First-principles data

transition-state theory on r2SCAN+rVV10 predicts that (cyclopentadienyl)tris(dimethylamido)hafnium adsorbed on a full inhibitor layer of pivalic acid (bound by tBuCOOH → C5H9O2* + ½ H2; 3.8 per nm²), less one molecule per cell, on bare Ru(0001) (1.57 nm² cell) (remark: not checked against measurements; with estimated vibrations) has an Ea(molecular desorption, 250 °C) in the Arrhenius rate law of 0.64 eV, a log₁₀ of the Arrhenius prefactor for desorption of the intact molecule, in s⁻¹, at 250 °C of 19.1, a log10(k_des/s⁻¹) for molecular desorption at 150 °C of 11.5 and a log10(k_des/s⁻¹) for molecular desorption at 250 °C of 13.0.